## LaBN2 (P-1), hole transport
r²SCAN+SOC results
absolute Seebeck coefficient S(T = 600 K) at doping level N = 1e+18 cm⁻³: 725 μV K⁻¹
absolute Seebeck coefficient S(T = 600 K) at doping level N = 1e+19 cm⁻³: 527 μV K⁻¹
absolute Seebeck coefficient S(T = 600 K) at doping level N = 1e+20 cm⁻³: 331 μV K⁻¹
absolute Seebeck coefficient S(T = 600 K) at doping level N = 1e+21 cm⁻³: 147 μV K⁻¹

## TaO2 (Pbca), electrons
r²SCAN+SOC results
remark: The undoped crystal's own electrons and holes change the coefficient by 10 μV/K or more up to 10²⁰ per cm³ at 300 K, up to 10²⁰ at 600 K and up to 10²⁰ at 900 K, and the second set's often at heavier doping and lower temperature too. Those values hang on the overlap, and on giving electrons and holes the same relaxation time. r2SCAN can close a real gap. HSE06 gives these bands a gap of 0.45 eV
absolute Seebeck coefficient S(T = 900 K) at doping level N = 1e+18 cm⁻³: -50 μV K⁻¹
absolute Seebeck coefficient S(T = 900 K) at doping level N = 1e+19 cm⁻³: -51 μV K⁻¹
absolute Seebeck coefficient S(T = 900 K) at doping level N = 1e+20 cm⁻³: -61 μV K⁻¹
absolute Seebeck coefficient S(T = 900 K) at doping level N = 1e+21 cm⁻³: -64 μV K⁻¹

## lanthanum orthochromite (R-3c)
r²SCAN+U results
average linear thermal expansion coefficient at 300 K: 7.7 ppm/°C
mean coefficient of linear thermal expansion from 300 to 1000 K: 9.0 ppm/°C
fully quasi-harmonic thermal expansion coefficient at 300 K: 8.1 ppm/°C
mode-averaged Grüneisen parameter ⟨γ⟩ at T = 300 K: 1.56
thermal pressure coefficient at 300 K: 4.3 MPa/K
zero-point volume expansion: 0.68 % of volume
experiment: linear thermal expansion coefficient = 9.2 10⁻⁶/K (rhombohedral)

## TaLiTeO6 (R3), calculated at 300 K
DFT (r2SCAN) results
50% thermal conductivity accumulation frequency at 100 nm grain size: 101 1/cm
90% thermal conductivity accumulation frequency at 100 nm grain size: 207 1/cm

## CuAgGeSe3 (Cc)
DFT (r2SCAN) results
rms atomic displacement of silver per Cartesian direction at 0 K: 0.055 Å
rms atomic displacement of copper per Cartesian direction at 0 K: 0.055 Å
rms atomic displacement of germanium per Cartesian direction at 0 K: 0.043 Å
rms atomic displacement of selenium per Cartesian direction at 0 K: 0.045 Å

## Ag2HgGeTeS3 (Cm)
r²SCAN+rVV10 and r²SCAN results
remark: signs depend on the cell's orientation
piezo coefficient d11: -4.0 pC/N
piezo coefficient d12: 3.6 pC/N
piezo coefficient d13: 4.9 pC/N
piezo coefficient d15: 18.6 pC/N
piezo coefficient d24: -25.6 pC/N
piezo coefficient d26: 3.4 pC/N

## ThHTeI (R3m)
r²SCAN+rVV10 results
vibrational free energy at 50 K: 54 meV/atom
vibrational free energy at 100 K: 49 meV/atom
vibrational free energy at 200 K: 26 meV/atom
vibrational free energy at 298 K: -5 meV/atom
vibrational free energy at 600 K: -138 meV/atom
vibrational free energy at 1000 K: -370 meV/atom

## Sc5CuS8 (F-43m), hole transport
r²SCAN+SOC results
remark: The undoped crystal's own electrons and holes change the coefficient by 10 μV/K or more up to 10¹⁸ per cm³ at 900 K, and the second set's often at heavier doping and lower temperature too. Those values hang on the gap, and on giving electrons and holes the same relaxation time. r2SCAN usually makes a gap too narrow. HSE06 gives these bands a gap of 2.09 eV
absolute Seebeck coefficient S(T = 300 K) at doping level N = 1e+18 cm⁻³: 705 μV K⁻¹
absolute Seebeck coefficient S(T = 300 K) at doping level N = 1e+19 cm⁻³: 508 μV K⁻¹
absolute Seebeck coefficient S(T = 300 K) at doping level N = 1e+20 cm⁻³: 314 μV K⁻¹
absolute Seebeck coefficient S(T = 300 K) at doping level N = 1e+21 cm⁻³: 136 μV K⁻¹

## SnPtSr2O6 (P2_1/c)
DFT (r2SCAN) results
maximum polar-mode LO frequency ωLO: 705 1/cm

## IrF3 (R-3c)
DFT (r2SCAN) results
rms atomic displacement of iridium per Cartesian direction at 298 K: 0.073 Å
rms atomic displacement of fluorine per Cartesian direction at 298 K: 0.104 Å

## half-Heusler SnPtTi
DFT (r2SCAN) results
dominant Raman mode frequency: 217 1/cm
% of total integrated Raman intensity in the dominant peak: 95
differential Raman cross section per unit volume of the strongest line: 12000 ×10⁻⁹ per cm per sr
total Raman scattering efficiency S: 13000 ×10⁻⁹ per cm per sr
directionally averaged high-frequency permittivity: 18.22

## sodium aluminum hydroxycarbonate (Imma), hole transport
r²SCAN+SOC results
remark: The holes are so heavy that they may hop rather than move in bands, which the calculation assumes
peak relaxation-time-normalized power factor at 300 K: 10 ×10¹⁰ W/(m K² s)
peak relaxation-time-normalized power factor at 600 K: 11 ×10¹⁰ W/(m K² s)
peak relaxation-time-normalized power factor at 900 K: 9.0 ×10¹⁰ W/(m K² s)